Computed values

[DFT (PBE)] HfZrGe2O8 in C222: crystal density = 5.894 g/cm^3, nearest-neighbor distance averaged over all atoms = 1.951 Å, length of lattice vector a = 5.455 Å, b-axis lattice constant = 10.28 Å, c lattice constant = 5.455 Å, mean nearest-neighbour (NN) distance of germanium for a coordination number of 6 = 1.949 Å
[DFT (PBE)] CsRbTeSe4 in #8: calculated largest eigenvalue gap in the neighborhood of the Fermi level = 1.011 eV, calculated highest occupied to lowest unoccupied eigenvalue gap = 1.011 eV
[DFT-LDA] SnGe2Te2Se in #1 (remark: doubtful: it includes the strain energy of another functional's geometry): E_f = -0.19 eV/atom
[DFT (PBE)] A15 Nb3Pt in Pm-3n, neutral Nb-on-Pt antisite, 32-atom cell: D(E) averaged from about 0.4 eV below to about 0.4 eV above E_F = 0.975 states/eV per atom
[MACE-MPA-0 (machine-learned potential)] PdNi (100) surface in #12, 13.0-Å-thick slab: surface energy γ = 1.56 J/m²
[AM05] LaYTe6, sheet: D(E) averaged from about 0.4 eV below to about 0.4 eV above E_F = 0.269 states/eV per atom
[MACE-MPA-0 (machine-learned potential)] NiCu6 in C2/m: lowest optical phonon frequency at Γ (imaginary shown as negative) = 104.5 1/cm
[PBEsol+D3] Cu3Se2 in #8, In dopant on a Cu site (7-fold site), site fraction 1/18: D(E) averaged from about 0.4 eV below to about 0.4 eV above E_F = 0.499 states/eV per atom
[DFT (PBE)] SnSiC2 (10-10) surface in #186, 8.7-Å-thick slab: nearest-neighbor distance averaged over all atoms = 1.931 Å, film thickness (nucleus to nucleus) = 7.747 Å, min. internuclear distance = 1.740 Å
[DFT (PBE)] CoAg (11-20) surface in #187, 6.7-Å-thick slab: magnetization M = 0.85 μB per atom
[hybrid DFT (HSE06)] rock-salt CsCl in Fm-3m: calculated VBM–CBM gap = 6.10 eV; vs experimental value: CsCl (CsCl type, Pm-3m): band gap = 8.3 eV (mostly low-temperature values)
[DFT (PBEsol)] GeSnPCl in R3m, (11-20) surface, 5.9 Å film: electron affinity = 4.50 eV
[r²SCAN+rVV10] B3N2P in P3m1, neutral P vacancy, 24-atom cell: D(E) averaged from about 0.4 eV below to about 0.4 eV above E_F = 0.133 states/eV per atom
[DFT (PBEsol)] Rb2CdICl3 in #71: m_h* (harmonic average over directions) = 0.609 m_e
[PBE+D3(BJ)] WSTe in #187, -1.2% biaxial strain in the (0001) plane: length of lattice vector a = 3.271 Å, c lattice constant = 13.03 Å
[optB86b-vdW] SnGeSSe in R3m, neutral Sn vacancy, 28-atom cell: calculated largest eigenvalue gap in the neighborhood of the Fermi level = 0.432 eV, calculated highest occupied to lowest unoccupied eigenvalue gap = 0.000 eV
[PBE+D3(BJ)] ZnIn2Te3Se in #8: E_f = -0.35 eV/atom
[DFT (PBEsol)] Ga3AlAs4 in #156, neutral Al-on-Ga antisite (site 1 of 3), 32 atoms per supercell: mean radial shift ⟨Δr⟩ of the defect's first neighbours (negative if inward) = -0.006 Å, maximum change in position of a host atom = 0.007 Å
[hybrid DFT (HSE06)] Y3Sc2InN6, (010) thin film, film thickness ca. 7 Å, Miller indices {110} in the underlying tetragonal lattice, La substitution at the outermost Y positions: electron affinity = 1.49 eV
[DFT (r2SCAN)] wurtzite aluminium arsenide, neutral vacant Al site, 72 atoms per supercell: mean radial shift ⟨Δr⟩ of the defect's first neighbours (negative if inward) = -0.053 Å, maximum change in position of a host atom = 0.088 Å
[DFT (PBE)] TaSi5C6 in P3m1, B substituting for C (site 3 of 6), 1 in 24: D(E) averaged from about 0.4 eV below to about 0.4 eV above E_F = 0.207 states/eV per atom
[PBEsol+D3] BiSbTe3, Sn dopant on a Sb site in a sheet, site fraction 1/4 (remark: doubtful: the moment doesn't fit the electron count, so bands are partly filled on this k-mesh): M_tot per cell = 0.768 Bohr magnetons, highest spin moment of any atom = 0.109 Bohr magnetons
[rSCAN] 3C-gallium monophosphide (110) surface, 5.8-Å-thick slab: surface energy γ = 0.96 J/m²; vs experimental value: surface energy = 1.5 J/m² (single crystal, (110) face, indentation bend fracture)
[DFT (PBEsol)] magnesium germanium nitride (11-20) surface in #160, 8.0-Å-thick slab: surface energy γ = 1.27 J/m²